DFT results

1. CsRbLiBi (P21/m): WC electron effective mass 0.12 m0